Calculated properties

orthorhombic tantalum niobium titanium silicide (TaNbTi6Si8) (Fmmm, no. 69); AM05 (remark: doubtful: it includes the strain energy of another functional's geometry); formation energy referenced to the Pmmm phases of NbTi3Si4 and TaTi3Si4 0.093 meV per atom